Calculated properties

krypton (Im-3m) / TM (remark: doubtful: it includes the strain energy of another functional's geometry) / total energy with respect to the face-centered cubic phase 5.30 meV atom⁻¹
xenon (Im-3m) / DFT (LDA) / total energy with respect to the face-centered cubic phase 12.05 meV atom⁻¹